Sn2BiNi4Sb (#139) | DFT-r2SCAN | mass density: 9.120 g/cc | mean distance to the closest neighbouring atom: 2.600 Å | unit-cell parameter a: 5.259 Å | lattice parameter c: 10.57 Å | mean distance d_avg of the 6 nearest atoms from the Bi site: 2.666 Å
Pt3NiSi8 (#221) | SCAN+rVV10 | density of electronic states g(E) within roughly 0.4 eV on either side of the Fermi level: 0.258 states/eV per atom